## bare Mo(110), band of the antisymmetric C-H stretch of CH3 bonded to Al (2 modes per cell) at the reacting site after the step AlHMe2 → AlMe2* + H*, 1.1 nm² cell
rev-vdW-DF2 results
remark: such values missed their lab check in r2SCAN+rVV10; the product may have lower forms
intensity-weighted band center in the harmonic approximation: 3014 1/cm

## Mo(NH3)I3 adsorbed on Mo/N-terminated β-Mo2N(001)
rev-vdW-DF2 results
remark: this method missed its lab check; close to its periodic image, so may depend on the cell's size; some starts fell apart, so it may be short-lived
formation energy w.r.t. Mo(s) + HI(g) + NH3(g) + H2(g): -5.82 eV

## the gas-phase ligand exchange Mo((CH3)3CN)2(N(CH3)2)2 + SiH(CH3)3 → MoH((CH3)3CN)2(N(CH3)2) + Si(CH3)3(N(CH3)2)
ωB97X-D3(BJ) results
length of the new molybdenum–hydrogen bond in the first reaction product: 1.72 Å
MBO of the newly formed Mo–H bond in product 1: 0.90
Mo Hirshfeld charge (first product): 0.65 e
newly formed Si–N bond distance in product 2: 1.74 Å
Si–N Mayer bond order in the second product (new bond): 1.07
Hirshfeld (stockholder) charge on the second product's Si atom: 0.41 e

## Ru(0001) surface with a (2×2) overlayer of O in hcp hollows at 0.25 ML coverage, band of the symmetric In-C stretch of CH3 bonded to In (one mode per cell) at the reacting site after the step InMe3 → InMe2* + Me*, cell covering 1.0 square nanometres
GGA-PBEsol results
remark: another conformer than in r2SCAN+rVV10; the product may have lower forms
average length of the stretching bonds: 2.119 Å

## surface reaction SiH2I2* → SiHI2* + H* over NiSi(111) (Ni/Si termination) at a Me-amd coverage of 1.9 per nm², 1.54 nm² cell, Me-amd: N,N'-dimethylacetamidinate
RPBE//rev-vdW-DF2 results
remark: not checked against measurements; a pose with a barely broken bond is lower; an adsorbed state may be short-lived; it may split as it lands; the layer rearranges into a higher form than its reference, and a lower one may exist; the search may have missed a lower arrangement of the layer
ΔE of reaction with adsorbates at infinite separation: -1.35 eV

## amorphous Ta2O5 surface at a coverage of 4.7 OH per nm², surface O atom (bonded to 2 Ta, and to Al of the adsorbate; 2.2 Å below the adsorbate-free surface's top heavy atom) beside the adsorbed product of the step O-H* + O-AlMe(OiPr)* → (O)2Al(OiPr)* + CH4 (earlier: AlMe2(OiPr) monomer binds at O-H and loses Me as CH4), surface concentration Γ = 0.79 nm⁻²
r2SCAN on r2SCAN+rVV10 geometries results
remark: one small patch, and a learned potential made the glass; the surface is metastable, as it has a lower form; the product may have lower forms
Bader effective charge of oxygen in the ground state: -1.39 e
final-state partial charge on O from Bader analysis, including the charge of the core hole: -0.83 e

## InGaZnO4 [P2/m], W on In's site next to a vacancy of Zn, Ga and Zn ordered in rows, charge 0, spin 1/2, on the In site with 6 O at a mean 2.19 Å, about C1 symmetry, nucleus: Ga with 5 O at 1.86 to 2.04 Å, 3.15 Å from the atom with the most spin
r2SCAN on HSE06 geometries results
remark: sensitive to the k-mesh
⁶⁹Ga quadrupolar coupling constant CQ: 19.5 MHz
Voronoi spin population of the atom: 0.011 electrons

## monoclinic HfO2(-111) with a hydroxylated surface of 2.3 μ1-OH and 2.3 bridging OH per nm², in which 3.1 OH per nm² were replaced by Br, recoil ejection of Br from the surface, T = 0 K, cell area A = 1.31 nm², E_recoil = 6.028 eV, outward and ⊥ surface, Br bound to 2 substrate Hf atoms, height −0.29 Å relative to the topmost atom, single trajectory
r2SCAN molecular dynamics results
force on Br at 14.8 fs (positive back toward the surface): 1.98 eV/Å
force on Br at 28.3 fs (positive back toward the surface): 2.00 eV/Å
force on Br at 44.8 fs (positive back toward the surface): 1.64 eV/Å
force on Br at 62.8 fs (positive back toward the surface): 1.27 eV/Å
force on Br at 83.8 fs (positive back toward the surface): 0.94 eV/Å
force on Br at 106.3 fs (positive back toward the surface): 0.68 eV/Å

## wet-etch step in which HF, together with HCl, breaks the Si-O bond of Si(OH)2F-OH in water, associative route in 1 M pre-associated etchant with 3 extra explicit solvent waters
LC-ωPBE-D3(BJ)/SMD//B3LYP-D4 results
remark: this method missed its lab check
Gibbs free energy of the reactant complex relative to the separated reactants at 25 °C: 17.6 kJ mol⁻¹
Gibbs energy of activation for TS1 measured from the separated reactants (Si-F formation and H transfer, 25 °C): 48.9 kJ mol⁻¹
relative free energy ΔG of the adduct IM1 at 25 °C (separated reactants taken as zero): 29.2 kJ mol⁻¹
Gibbs free energy of the second intermediate (adduct) relative to the separated reactants at 25 °C: 15.1 kJ mol⁻¹
Gibbs free energy of TS3 (Si-O bond cleavage) relative to the separated reactants at 25 °C: 23.5 kJ mol⁻¹
free energy of the product complex with respect to the isolated reactants at 25 °C: -1.1 kJ mol⁻¹

## Si(111) with one F on each top Si atom, etch step (*Si)SiF3 + Cl(g) → *Si• + SiClF3(g) (Cl• breaking the last Si-Si back bond; once the site has reacted with 2 F2), simulation cell with a 1.15 nm² cross-section parallel to the surface
HSE06-D3(BJ)//r2SCAN+rVV10 with a CCSD(T) cluster correction results
remark: this method missed its lab check on barriers; an adsorbed atom starts beneath the surface; its electronic state is in doubt; semilocal DFT tends to lower or remove radicals' barriers
intrinsic barrier from the adsorbed state: 0.43 eV

## gaseous GaMe2(NHMe), name: dimethyl(methylamido)gallium
G0W0@ωB97X-D3(BJ)//ωB97X-D3(BJ) results
remark: not checked against measurements
BE of occupied level 8 (levels counted from the highest, degeneracies grouped): 16.0 eV
BE of occupied level 9 (levels counted from the highest, degeneracies grouped): 21.1 eV
BE of occupied level 10 (levels counted from the highest, degeneracies grouped): 21.8 eV
BE of occupied level 11 (levels counted from the highest, degeneracies grouped): 25.2 eV
BE of occupied level 12 (levels counted from the highest, degeneracies grouped): 25.3 eV
BE of occupied level 13 (levels counted from the highest, degeneracies grouped): 26.7 eV

## a bilayer of BiTeI (I-Bi-Te from the bottom) on BiTeI (Te-Bi-I from the bottom) in AbC CaB stacking, sites lettered from the bottom, anions in capitals
rev-vdW-DF2 results
remark: not checked against measurements; sensitive to the choice of valence shells
total energy referenced to the AbC AbC stacking order: 80.22 meV per unit cell
interlayer spacing d (between the facing atomic planes): 3.985 Å

## tetragonal (P42/nmc) Hf0.75Zr0.25O2 with Gd on 6.25% of the cation sites and compensating vacancies on 1.56% of the O sites, stress-free, one quasi-random Hf23Zr7Gd2O63 cell
r2SCAN+rVV10 results
ECN of O: 3.4
average bond length of O: 2.154 Å

## Zn2SnO4 (P4122) doped to 1.5×10²¹ cm⁻³ with Zr on the Zn sublattice (6.25% of sites), ordered neutral dopants, site CN = 6 (O neighbors), undoped-host lattice (r2SCAN), site sym. 2, w/o SOC
HSE06 on r2SCAN geometries results
remark: not checked against measurements; another form is close in energy, and other methods may prefer it
band velocity at the Fermi surface normalized to the undoped band's (corrected for the dopant array's band folding): 0.96
Bloch spectral weight of the unfolded band at the Fermi level EF: 93 %
contribution of zirconium orbitals to the band on the Fermi surface (FS): 2.9 %
contribution of the replaced host atom to the band at the Fermi surface before doping: 0.8 %

## vitreous Si4O5N2, reaction Si-N + HCl → Si-Cl + H-N of one molecule with one Si-N bond, one site chosen for a low TS energy: bond length 1.75 Å, Si under attack bound to 2 O and 2 N, departing N bound to 3 Si at 115° and 129° from the bond
rev-vdW-DF2 on r2SCAN+rVV10 geometries results
remark: the same calculation in r2SCAN+rVV10 missed its lab check on reaction energies; a learned potential made the glass; the attacked bond doesn't fully break
overall reaction energy from the free gas molecule and guest-free glass to the product (negative if downhill): -0.17 eV

## thermal ALD of CuAl2 on Al/Cu-terminated θ-CuAl2(101) from [CuCl]3, then AlCl3, then H2, doses: 10 Pa for 2 s then 100 Pa for 10 s then 100 Pa for 10 s, with 5 s purges
a mean-field microkinetic model on optB88-vdW//rev-vdW-DF2 (worse than guessing on published processes) results
remark: this model missed its lab check; growth may be false or begin too cold, as the functionals may put it too far downhill; growth from the precursor alone may be false; saturation is unsure, as dense layers rebuild the surface; no growth of CuAl2
net Al gain per ALD cycle at a substrate temperature of 100 °C: 0.00 atoms/nm²
net Cu gain per ALD cycle at a substrate temperature of 100 °C: 0.00 atoms/nm²
net Al gain per ALD cycle at a substrate temperature of 200 °C: 0.00 atoms/nm²
net Cu gain per ALD cycle at a substrate temperature of 200 °C: 0.058 atoms/nm²